HISS run on orthorhombic Cs2PdF3Cl (Amm2, no. 38) (remark: doubtful) finished: conduction-band effective mass = 2.31 m_0
DFT (PBEsol) run on monoclinic MgCd2BeSe4 (Pm, no. 6) finished: conduction-band effective mass = 0.13 m_0
r2SCAN meta-GGA run on NaCuHgSnS4 (I-4) finished: conduction-band effective mass = 0.12 m_0
r2SCAN meta-GGA run on CaCdO2 (R-3m) finished: conduction-band effective mass = 0.31 m_0
r2SCAN+D3(BJ) run on orthorhombic MgCd5HfO8 (Immm, no. 71) finished: conduction-band effective mass = 0.23 m_0
DFT-LDA run on orthorhombic GaAuO3 (Cmmm, no. 65) (remark: doubtful) finished: conduction-band effective mass = 1.64 m_0
HISS run on cubic ReSSe (F-43m, no. 216) finished: conduction-band effective mass = 0.43 m_0
DFT (PBEsol) run on monoclinic K2CdBr4 (C2/m, no. 12) finished: conduction-band effective mass = 0.32 m_0
r2SCAN meta-GGA run on tetragonal Mg3BeN2O (P4/mmm, no. 123) finished: conduction-band effective mass = 0.28 m_0
r2SCAN+D3(BJ) run on HfSn2S3Se3 (P3m1) finished: conduction-band effective mass = 0.45 m_0
TASK run on Na3LiSe2 (P-4m2) finished: conduction-band effective mass = 0.33 m_0
r2SCAN+D4 run on tetragonal Mg2SiTe4 (I-42m, no. 121) finished: conduction-band effective mass = 0.63 m_0